SnSi4 (I41/amd) by HSE06 hybrid DFT => incompressibility 83 GPa
Zr3Pd2Ni2Bi2P2 (#6) by PET-OMat-S (machine-learned potential) => incompressibility 107 GPa